K2TaNbO6 (space group Fm-3m)
functional: r2SCAN+rVV10
electron band mass: 0.42 m₀

InAlSb2 (space group P3m1), +2% uniaxial strain along [11-20]
functional: PBEsol+D3(BJ)
remark: doubtful: the gap is so narrow that the bands may be inverted
electron band mass: 0.03 m₀

hafnium germanate (space group I-4m2)
functional: DFT (PBEsol)
electron band mass: 0.51 m₀

RuGa3 (space group P42/mnm)
functional: DFT (PBEsol)
electron band mass: 0.62 m₀